First-principles data

crystal; space group; system; functional; remark; result
monoclinic zirconia; -; boron incorporated on the zirconium sublattice (B_Zr), q = -1, B relaxed off-site to a vacancy–interstitial-like geometry, no electron–phonon scattering, defect density 1e20 cm⁻³; HSE06 (partly with r2SCAN force constants) + T-matrix and Boltzmann transport; "the same calculation in r2SCAN missed its lab check on dopants that give free carriers; the defect's scattering is probably a little low; the host's anharmonic force constants fit less well than usual"; "mean phonon-defect scattering rate from the force-constant change alone (1.5 THz) 8.2 ns⁻¹; mean phonon-defect scattering rate from the force-constant change alone (2 THz) 32 ns⁻¹"
indium gallium zinc oxide; R3m; boron incorporated on the gallium sublattice (B_Ga), ordered structure, neutral charge state, defect concentration 1×10²⁰ cm⁻³; HSE06 (partly with r2SCAN force constants) + T-matrix and Boltzmann transport; "the same calculation in r2SCAN missed its lab check; the real, disordered material conducts heat much less well"; "mean phonon-defect scattering rate from the force-constant change alone (0.5 THz) 0.019 ns⁻¹; mean phonon-defect scattering rate from the force-constant change alone (1.5 THz) 1.7 ns⁻¹"
zinc-blende silicon carbide; -; platinum incorporated on the silicon sublattice (Pt_Si), q = +1, 1 unpaired spin, defect density 1e20 cm⁻³, without phonon-carrier scattering; r2SCAN + T-matrix and Boltzmann transport; "this method missed its lab check on dopants that give free carriers; the defect's scattering is probably a little low; leaves out scattering by the defect's spin or reorientation; rough, as its electronic state depends on the k-points; sensitive to a small gap between the defect's levels"; "mean phonon-defect scattering rate from the force-constant change alone (2 THz) 340 ns⁻¹; mean phonon-defect scattering rate from the force-constant change alone (3 THz) 950 ns⁻¹; mean phonon-defect scattering rate from the force-constant change alone (4 THz) 310 ns⁻¹; mean phonon-defect scattering rate from the force-constant change alone (6 THz) 160 ns⁻¹; mean phonon-defect scattering rate from the force-constant change alone (8 THz) 150 ns⁻¹; mean phonon-defect scattering rate from the force-constant change alone (12 THz) 76 ns⁻¹"
beta-Si3N4; P63/m; Sr on Si's site, charge -2, Sr relaxed off the site, like an interstitial beside a vacancy, no free-carrier scattering, 1e20 defects/cm³; PBEsol (partly with r2SCAN force constants) + T-matrix and Boltzmann transport; "the same calculation in r2SCAN missed its lab check on dopants that give free carriers; the defect's scattering is probably a little low; this method makes the pure crystal's conductivity far too high"; "mean phonon-defect scattering rate from the force-constant change alone (2 THz) 2.5 ns⁻¹; mean phonon-defect scattering rate from the force-constant change alone (3 THz) 26 ns⁻¹; mean phonon-defect scattering rate from the force-constant change alone (4 THz) 130 ns⁻¹; mean phonon-defect scattering rate from the force-constant change alone (6 THz) 190 ns⁻¹; mean phonon-defect scattering rate from the force-constant change alone (8 THz) 230 ns⁻¹; mean phonon-defect scattering rate from the force-constant change alone (12 THz) 190 ns⁻¹"
gallium arsenide; -; gold incorporated on the gallium sublattice (Au_Ga), neutral defect with 2 unpaired electrons, concentration 1 × 10²⁰ cm⁻³; r2SCAN + T-matrix and Boltzmann transport; "this method missed its lab check; leaves out scattering by the defect's spin or reorientation; rough, as its electronic state depends on the k-points; sensitive to a small gap between the defect's levels"; "mean phonon-defect scattering rate from the force-constant change alone (0.5 THz) 0.41 ns⁻¹; mean phonon-defect scattering rate from the force-constant change alone (1 THz) 18 ns⁻¹; mean phonon-defect scattering rate from the force-constant change alone (1.5 THz) 170 ns⁻¹; mean phonon-defect scattering rate from the force-constant change alone (2 THz) 73 ns⁻¹; mean phonon-defect scattering rate from the force-constant change alone (3 THz) 52 ns⁻¹; mean phonon-defect scattering rate from the force-constant change alone (4 THz) 6.2 ns⁻¹"
germanium; -; chromium in an interstitial position (Crᵢ), defect charge +1, spin moment 5 μB, concentration 1·10²⁰ cm⁻³, neglecting scattering by free electrons and holes; HSE06 (partly with r2SCAN force constants) + T-matrix and Boltzmann transport; "the same calculation in r2SCAN missed its lab check on dopants that give free carriers; leaves out scattering by the defect's spin or reorientation"; "mean phonon-defect scattering rate from the force-constant change alone (0.5 THz) 0.011 ns⁻¹; mean phonon-defect scattering rate from the force-constant change alone (1 THz) 0.17 ns⁻¹; mean phonon-defect scattering rate from the force-constant change alone (1.5 THz) 1.1 ns⁻¹; mean phonon-defect scattering rate from the force-constant change alone (2 THz) 16 ns⁻¹; mean phonon-defect scattering rate from the force-constant change alone (3 THz) 17 ns⁻¹; mean phonon-defect scattering rate from the force-constant change alone (4 THz) 32 ns⁻¹"
m-hafnium oxide; -; magnesium incorporated on the hafnium sublattice (Mg_Hf), q = +1, 1 unpaired spin, defect density 1e20 cm⁻³, without phonon-carrier scattering; HSE06 (partly with r2SCAN force constants) + T-matrix and Boltzmann transport; "the same calculation in r2SCAN missed its lab check on dopants that give free carriers; the defect's scattering is probably a little low; leaves out scattering by the defect's spin or reorientation; the host's anharmonic force constants fit less well than usual"; "mean phonon-defect scattering rate from the force-constant change alone (1.5 THz) 30 ns⁻¹; mean phonon-defect scattering rate from the force-constant change alone (2 THz) 150 ns⁻¹; mean phonon-defect scattering rate from the force-constant change alone (3 THz) 97 ns⁻¹; mean phonon-defect scattering rate from the force-constant change alone (4 THz) 100 ns⁻¹; mean phonon-defect scattering rate from the force-constant change alone (6 THz) 130 ns⁻¹; mean phonon-defect scattering rate from the force-constant change alone (8 THz) 130 ns⁻¹"
indium phosphide; -; potassium incorporated on the indium sublattice (K_In), 1×10²⁰ cm⁻³ defects in the -2 charge state, K displaced from the lattice site on relaxation, without phonon–carrier scattering; HSE06 (partly with r2SCAN force constants) + T-matrix and Boltzmann transport; "the same calculation in r2SCAN missed its lab check on dopants that give free carriers; the defect's scattering is probably a little low"; "mean phonon-defect scattering rate from the force-constant change alone (0.5 THz) 0.24 ns⁻¹; mean phonon-defect scattering rate from the force-constant change alone (1 THz) 22 ns⁻¹; mean phonon-defect scattering rate from the force-constant change alone (1.5 THz) 99 ns⁻¹; mean phonon-defect scattering rate from the force-constant change alone (2 THz) 78 ns⁻¹; mean phonon-defect scattering rate from the force-constant change alone (3 THz) 58 ns⁻¹"
alpha-alumina; R3̄c; cobalt in an interstitial position (Coᵢ), defect charge +1, spin moment 2 μB, concentration 1·10²⁰ cm⁻³, neglecting scattering by free electrons and holes; r2SCAN + T-matrix and Boltzmann transport; "this method missed its lab check on dopants that give free carriers; the defect's scattering is probably a little low; leaves out scattering by the defect's spin or reorientation"; "mean phonon-defect scattering rate from the force-constant change alone (2 THz) 0.73 ns⁻¹; mean phonon-defect scattering rate from the force-constant change alone (3 THz) 4.1 ns⁻¹; mean phonon-defect scattering rate from the force-constant change alone (4 THz) 14 ns⁻¹; mean phonon-defect scattering rate from the force-constant change alone (6 THz) 74 ns⁻¹; mean phonon-defect scattering rate from the force-constant change alone (8 THz) 150 ns⁻¹; mean phonon-defect scattering rate from the force-constant change alone (12 THz) 150 ns⁻¹"
wurtzite GaN; P63mc; La on Ga's site, charge +1, 1 unpaired electron, no free-carrier scattering, 1e20 defects/cm³; HSE06 (partly with r2SCAN force constants) + T-matrix and Boltzmann transport; "the same calculation in r2SCAN missed its lab check on dopants that give free carriers; the defect's scattering is probably a little low; leaves out scattering by the defect's spin or reorientation; rough, as its electronic state depends on the k-points"; "mean phonon-defect scattering rate from the force-constant change alone (1 THz) 0.53 ns⁻¹; mean phonon-defect scattering rate from the force-constant change alone (1.5 THz) 4.0 ns⁻¹; mean phonon-defect scattering rate from the force-constant change alone (2 THz) 45 ns⁻¹; mean phonon-defect scattering rate from the force-constant change alone (3 THz) 130 ns⁻¹; mean phonon-defect scattering rate from the force-constant change alone (4 THz) 78 ns⁻¹; mean phonon-defect scattering rate from the force-constant change alone (6 THz) 59 ns⁻¹"
aluminum antimonide; -; zirconium incorporated on the aluminum sublattice (Zr_Al), charge state +1, free-carrier scattering neglected, defect concentration 1 × 10²⁰ cm⁻³; PBEsol (partly with r2SCAN force constants) + T-matrix and Boltzmann transport; "the same calculation in r2SCAN missed its lab check on dopants that give free carriers; the defect's scattering is probably a little low"; "mean phonon-defect scattering rate from the force-constant change alone (0.5 THz) 0.36 ns⁻¹; mean phonon-defect scattering rate from the force-constant change alone (1 THz) 12 ns⁻¹; mean phonon-defect scattering rate from the force-constant change alone (1.5 THz) 140 ns⁻¹; mean phonon-defect scattering rate from the force-constant change alone (2 THz) 68 ns⁻¹; mean phonon-defect scattering rate from the force-constant change alone (3 THz) 16 ns⁻¹"
carbon; Fd3̄m; molybdenum on a lattice site (Mo_C), 1×10²⁰ cm⁻³ defects in the +2 charge state, Mo displaced from the lattice site on relaxation, without phonon–carrier scattering; PBEsol (partly with r2SCAN force constants) + T-matrix and Boltzmann transport; "the same calculation in r2SCAN missed its lab check on dopants that give free carriers; from a small supercell, whose images affect the defect strongly"; "mean phonon-defect scattering rate from the force-constant change alone (4 THz) 0.54 ns⁻¹; mean phonon-defect scattering rate from the force-constant change alone (6 THz) 2.9 ns⁻¹; mean phonon-defect scattering rate from the force-constant change alone (8 THz) 11 ns⁻¹; mean phonon-defect scattering rate from the force-constant change alone (12 THz) 110 ns⁻¹; mean phonon-defect scattering rate from the force-constant change alone (16 THz) 180 ns⁻¹; mean phonon-defect scattering rate from the force-constant change alone (24 THz) 170 ns⁻¹"
c-boron nitride; -; silicon in an interstitial position (Siᵢ), charge state +2, free-carrier scattering neglected, defect concentration 1 × 10²⁰ cm⁻³; PBEsol (partly with r2SCAN force constants) + T-matrix and Boltzmann transport; "the same calculation in r2SCAN missed its lab check on dopants that give free carriers; the defect's scattering is probably a little low; from a small supercell, whose images affect the defect strongly"; "mean phonon-defect scattering rate from the force-constant change alone (3 THz) 7.4 ns⁻¹; mean phonon-defect scattering rate from the force-constant change alone (4 THz) 78 ns⁻¹; mean phonon-defect scattering rate from the force-constant change alone (6 THz) 290 ns⁻¹; mean phonon-defect scattering rate from the force-constant change alone (8 THz) 180 ns⁻¹; mean phonon-defect scattering rate from the force-constant change alone (12 THz) 160 ns⁻¹; mean phonon-defect scattering rate from the force-constant change alone (16 THz) 180 ns⁻¹"
B3 aluminum phosphide; -; iron incorporated on the aluminum sublattice (Fe_Al), neutral defect with 5 unpaired electrons, concentration 1 × 10²⁰ cm⁻³; HSE06 (partly with r2SCAN force constants) + T-matrix and Boltzmann transport; "the same calculation in r2SCAN missed its lab check; leaves out scattering by the defect's spin or reorientation"; "mean phonon-defect scattering rate from the force-constant change alone (1 THz) 0.050 ns⁻¹; mean phonon-defect scattering rate from the force-constant change alone (1.5 THz) 0.26 ns⁻¹; mean phonon-defect scattering rate from the force-constant change alone (2 THz) 0.87 ns⁻¹; mean phonon-defect scattering rate from the force-constant change alone (3 THz) 5.6 ns⁻¹; mean phonon-defect scattering rate from the force-constant change alone (4 THz) 19 ns⁻¹; mean phonon-defect scattering rate from the force-constant change alone (6 THz) 31 ns⁻¹"
zinc oxide; -; platinum incorporated on the zinc sublattice (Pt_Zn), q = -1, S = 1/2, Pt relaxed off-site, no electron-phonon scattering, defect density 1e20 cm⁻³; r2SCAN + T-matrix and Boltzmann transport; "this method missed its lab check on dopants that give free carriers; the defect's scattering is probably a little low; leaves out scattering by the defect's spin or reorientation; the longest shear waves are probably too slow"; "mean phonon-defect scattering rate from the force-constant change alone (0.5 THz) 0.23 ns⁻¹; mean phonon-defect scattering rate from the force-constant change alone (1 THz) 10 ns⁻¹"
cubic boron phosphide; -; molybdenum in an interstitial position (Moᵢ), uncharged defects, concentration 1×10^20 cm^-3; r2SCAN + T-matrix and Boltzmann transport; "this method missed its lab check; rough, as an atom is too loosely held to be harmonic"; "mean phonon-defect scattering rate from the force-constant change alone (1.5 THz) 9.1 ns⁻¹; mean phonon-defect scattering rate from the force-constant change alone (2 THz) 74 ns⁻¹; mean phonon-defect scattering rate from the force-constant change alone (3 THz) 560 ns⁻¹; mean phonon-defect scattering rate from the force-constant change alone (4 THz) 240 ns⁻¹; mean phonon-defect scattering rate from the force-constant change alone (6 THz) 150 ns⁻¹; mean phonon-defect scattering rate from the force-constant change alone (8 THz) 190 ns⁻¹"
c-indium oxide; -; carbon in an interstitial position (Cᵢ), charge state +4, free-carrier scattering neglected, defect concentration 1 × 10²⁰ cm⁻³; HSE06 (partly with r2SCAN force constants) + T-matrix and Boltzmann transport; "the same calculation in r2SCAN missed its lab check on dopants that give free carriers; the defect's scattering is probably a little low"; "mean phonon-defect scattering rate from the force-constant change alone (0.5 THz) 0.36 ns⁻¹; mean phonon-defect scattering rate from the force-constant change alone (1 THz) 6.7 ns⁻¹; mean phonon-defect scattering rate from the force-constant change alone (1.5 THz) 44 ns⁻¹; mean phonon-defect scattering rate from the force-constant change alone (2 THz) 170 ns⁻¹; mean phonon-defect scattering rate from the force-constant change alone (3 THz) 180 ns⁻¹; mean phonon-defect scattering rate from the force-constant change alone (4 THz) 160 ns⁻¹"
indium arsenide; -; gadolinium incorporated on the indium sublattice (Gd_In), uncharged defects, concentration 1×10^20 cm^-3; PBEsol (partly with r2SCAN force constants) + T-matrix and Boltzmann transport; "the same calculation in r2SCAN missed its lab check; the host's gap nearly or wholly closes in this functional"; "mean phonon-defect scattering rate from the force-constant change alone (0.5 THz) 0.54 ns⁻¹; mean phonon-defect scattering rate from the force-constant change alone (1 THz) 40 ns⁻¹; mean phonon-defect scattering rate from the force-constant change alone (1.5 THz) 50 ns⁻¹; mean phonon-defect scattering rate from the force-constant change alone (2 THz) 28 ns⁻¹"